DFT results

Task: estimate the r2SCAN meta-GGA result for ordered CdS$_{0.25}$Te$_{0.75}$ (P$\bar{4}$m2, #115) (remark: doubtful: it includes the strain energy of another functional's geometry).
Answer: heat of formation -0.59 eV atom⁻¹

Q: What does PBE0@PBE give for alpha-cesium lead triiodide?
A: The computed bandgap is 2.46 eV.

Task: estimate the GGA-PBEsol result for ordered Sn$_{0.5}$Ge$_{0.25}$Si$_{0.25}$ (P$\bar{4}$m2, #115) (+1% biaxial strain in the (001) plane, other dimensions held).
Answer: strain energy 1.950 meV atom⁻¹ and average in-plane stress (σ$_{xx}$ + σ$_{yy}$)/2 (tensile > 0) 1.227 GPa

Task: estimate the r2SCAN meta-GGA result for Ba$_4$As$_3$ (I$\bar{4}$3d, #220).
Answer: computed bandgap 0.00 eV

Q: What does SCAN give for triniobium tin (Pm$\bar{3}$m, #221)?
A: The electronic density of states near the Fermi level (within about 0.2 eV) is 0.929 states/eV per atom.

Q: What does DFT-LDA give for RuVBa2O6 (No. 123) (+1.2% [100]/[001] shear strain)?
A: The electronic density of states near the Fermi level (within about 0.2 eV) is 0.473 states/eV per atom and the largest local spin magnetic moment μ$_{spin}$ is 0.673 μB.

Task: estimate the RPBE result for L12-ordered PtFe$_3$.
Answer: electronic density of states near the Fermi level (within about 0.2 eV) 1.099 states/eV per atom, mean Fermi speed 3.109 10⁵ m/s, spin polarization P close to the Fermi level -64.79 % and largest local spin magnetic moment μ$_{spin}$ 2.745 μB
When PtFe3 (Pm-3m) is measured, the ordered moment is 2.7 μB (Cu3Au type, for Fe, 4.2 K, atomically ordered).

Task: estimate the GGA-PBE result for LiInO (P4/mmm, #123).
Answer: heat of formation -1.12 eV atom⁻¹